Computed values

| Formula | Symmetry | Functional | V/N [Å^3/atom] |
|---|---|---|---|
| Sr3MgAg2 | P4/mmm | PET-MAD-S 1.6 (machine-learned potential) | 31.7 |